r²SCAN run on extra Ir atom in OSG (SiCOH) in which one quarter of the bridges are CH₂, q = 0, mean over supercells (remark: the glass is a bond-switching model; a saddle is unconfirmed) finished: Ir Bader charge, transition-state configuration of migration = -0.45 e, total spin moment at the transition state (TS) of the hop = 1 μ_B, first-neighbor distance of Ir at the saddle point for migration = 2.07 Å, strain energy of the glass at the transition state of migration = 3.36 eV
r2SCAN on r2SCAN+rVV10 geometries run on clean Ir(111), surface Ir atom (bonded to 9 Ir, and to O of the adsorbate; 0.1 Å above the adsorbate-free surface's top heavy atom) beside the adsorbed product of the step AlMe2(OiPr) → AlMe(OiPr)* + Me*, 0.98 nm⁻² coverage (remark: the product may have lower forms) finished: ground-state Bader charge of Ir = 0.14 e, Q_Bader of Ir (final state, incl. core-hole charge) = -0.02 e
r²SCAN run on TiC (space group Fm-3m), Ir migration by the vacancy mechanism, on C's site, paired with a vacancy of C finished: q_Bader(Ir) at the transition state = -0.72 e, magnetic moment of Ir at the transition state = 0 μ_B, relaxation volume ΔV_rel at the transition state = 21.0 Å³, d_min(Ir-C) at the TS = 2.03 Å, d_min(Ir-Ti) at the TS = 2.24 Å
r²SCAN run on hafnium carbide (space group #225), Irᵢ migration finished: q_Bader(Ir) at the transition state = -0.45 e, magnetic moment of Ir at the transition state = 0 μ_B, relaxation volume ΔV_rel at the transition state = 26.6 Å³, d_min(Ir-C) at the TS = 1.94 Å, d_min(Ir-Hf) at the TS = 2.20 Å
r²SCAN run on an extra Ir atom in amorphous SrTiO3, charge 0, mean over cells' lowest sites (remark: a learned potential made the glass) finished: Bader charge of Ir = -0.08 e, total spin moment M_tot = 1 μ_B
r²SCAN run on platinum dialuminide (space group #225), vacancy-assisted iridium migration, Al-site substitutional–vacancy pair, vacancy also on the Al site finished: iridium Bader net charge in the minimum-energy state = -1.90 e, local magnetic moment on Ir in the most stable configuration = 0 μ_B, ground-state relaxation volume = -10.1 Å³, shortest Ir–Al interatomic distance in the most stable configuration = 2.57 Å, shortest Ir–Pt interatomic distance in the most stable configuration = 2.89 Å
r²SCAN run on Ta₂AlC (space group #194), point defect Ir(Al) finished: Bader charge on Ir = -2.68 e, atomic magnetic moment of iridium = 0 μ_B, relaxation volume = 1.5 Å³, minimum Ir-Al distance = 2.61 Å, minimum Ir-Ta distance = 2.76 Å
r²SCAN run on Ir interstitial in a-GeS₂, charge state q = -1, lowest-energy site per supercell, averaged over supercells (remark: a learned potential made the glass; the guest binds to a flaw of the glass in some cells) finished: Bader charge of Ir = 0.03 e, total spin moment M_tot = 0.0 μ_B